Calculated properties

r²SCAN+rVV10 gives Cu4WSe5 (space group #13) a calculated density of 6.57 g/cm^3, an energy relative to competing phases of 51 meV atom⁻¹, an atomization energy per atom of 4.11 eV/atom and a total DOS at the Fermi energy of 0.33 per eV per atom.
r²SCAN+rVV10 predicts that PtTh2H3O2 (space group #71) has a calculated density of 11.51 g/cm^3, an energy relative to competing phases of 114 meV atom⁻¹, an atomization energy per atom of 5.85 eV/atom and a total DOS at the Fermi energy of 0.28 per eV per atom.
DFT-r2SCAN predicts that Co4Pd6Pt4Be (space group #139) has a calculated density of 13.62 g/cm^3, an energy relative to competing phases of 42 meV atom⁻¹ and an atomization energy per atom of 4.81 eV/atom.
r²SCAN+rVV10 predicts that La3GaP4 (space group #160) has a calculated density of 4.81 g/cm^3, an energy relative to competing phases of 193 meV atom⁻¹ and an atomization energy per atom of 5.04 eV/atom.
DFT-r2SCAN gives Ni2Pd3 (space group #164) a calculated density of 10.68 g/cm^3, an energy relative to competing phases of 27 meV atom⁻¹, an atomization energy per atom of 4.31 eV/atom and a total DOS at the Fermi energy of 0.45 per eV per atom.
r²SCAN+U gives CuZnMnGaO4 (space group I-4) a calculated density of 5.41 g/cm^3 and a total DOS at the Fermi energy of 0.003 per eV per atom.
r²SCAN+U gives Li2V3O5 (space group #84) a calculated density of 4.50 g/cm^3 and an energy relative to competing phases of 43 meV atom⁻¹.
DFT-r2SCAN predicts that La7B (space group R-3m) has a calculated density of 5.67 g/cm^3, an atomization energy per atom of 4.18 eV/atom and a total DOS at the Fermi energy of 1.013 per eV per atom.